Computed values

Y4PbPTe2 in Imma, No. 74 was studied in r2SCAN, where its atomic volume equals 28.3 Å³/atom. Au2CuSnTe4 (gold copper tin telluride) in I-42m, No. 121 was studied in PET-MAD-S 1.6 (machine-learned potential), where its bulk modulus B equals 54 GPa. Within r²SCAN+D3(BJ)-ATM, C12H8O4S4 in C2221, No. 20 (+2.4% isotropic strain within the (001) plane) is found to have an average electron effective mass of 2.02 m₀. Within N12, V2Ti2O7 (vanadium titanium oxide) in Fd-3m, No. 227 is found to have a maximum local spin moment of 1.863 μB. BaCaSr2Zn2Bi4 in Cm, No. 8 (+3% isotropic strain within the (001) plane) was studied in PBEsol, where its atomic volume equals 33.4 Å³/atom. PbMg2Cl6 (lead magnesium chloride) in P-31m, No. 162 was studied in r2SCAN, where its E_onset (α = 10 μm⁻¹) equals 4.818 eV, its reflectance R at λ = 589 nm equals 10.02 %, its index of refraction n for 589 nm light equals 1.926, its imaginary refractive index (589 nm) equals 0.000, its index of refraction n for 193 nm light equals 1.722 and its imaginary refractive index (193 nm) equals 1.315. Within HSE06, TaMoSi3C5 in R3m is found to have a calculated Eg of 0.00 eV. TeO3 in R-3c (+4.5% shear strain between [1-100] and [11-20]) was studied in r2SCAN, where its strain energy per atom equals 9.151 meV per atom and its shear stress component equals 5.643 GPa. Within HSE06, CaBr2 (calcium bromide) in R-3m, No. 166 is found to have a calculated Eg^dir of 5.835 eV. CrCu2ZnN (chromium copper zinc nitride) in P4/mmm, No. 123 (-3% isotropic strain within the (001) plane) was studied in LDA, where its density of states within about 0.2 eV of the Fermi energy equals 0.512 states/eV per atom, its spin polarization near the Fermi level equals 29.02 %, its maximum local spin moment equals 0.864 μB, its E_MCA (positive: easy axis, negative: easy plane) equals -0.007 meV per atom, its MAE per unit volume (positive for easy-axis anisotropy) equals -0.108 MJ/m³ and its local orbital moment on the most magnetic species equals -0.003 μB. ReTe2 (rhenium telluride) in P-6m2, No. 187 (lattice parameters set to WTe2 values) was studied in PBEsol, where its density of states within about 0.4 eV of the Fermi energy equals 0.948 states/eV per atom and its spin polarization near the Fermi level equals 10.91 %. Within r2SCAN, Ni6Ga2In in C2/m is found to have a volumetric mass density of 9.165 g/cc, an average nearest-neighbor distance ⟨dNN⟩ of 2.445 Å, a lattice constant a of 4.373 Å, a unit cell dimension b of 12.96 Å, a c-axis length of 4.398 Å and an interaxial angle β in the conventional cell of 118.2 deg.